crystal, space group, functional, result
Sr2NiReO6, I4/m, r2SCAN+U, computed Eg 0.0 eV
rhombohedral KYS₂, "R3̄m, rhombohedral", r2SCAN+rVV10, electron DOS effective mass 1.4 m₀; CB effective density of states at 300 K 4.3e+19 per cm³; CB1–CB2 separation 2.46 eV; mh 0.88 m₀; effective hole mass for density of states calculations 1.7 m₀; hole effective density of states (Nv) at 300 K 5.7e+19 per cm³